DFT results

1. C (Fd-3m), V_C-Si_C pair, charge 0, spin 1, about D3d symmetry, nucleus: C with 4 C at 1.54 to 1.56 Å, 2.49 Å from the atom with the most spin, mean of 6 alike: PBEsol on HSE06 geometries carbon-13 contact hyperfine coupling 2.93 MHz, dipolar ¹³C hyperfine coupling constant T (A∥ = a_iso + 2T) 1.03 MHz, Voronoi spin population of the atom 0.014 electrons